Calculated properties

- WMoSe$_2$S$_2$ [No. 164]: r²SCAN+rVV10 shifted to the HSE06 gap refractive index at 589 nm (across c) 4.99, refractive index at 589 nm (along c) 3.24
- K3NaTl2Br6 [C2/m]: r²SCAN+rVV10 shifted to the HSE06 gap refractive index at 589 nm (nearly perpendicular to the ab plane) 1.86, refractive index at 589 nm (along b) 1.87, refractive index at 589 nm (at 5° from a) 1.87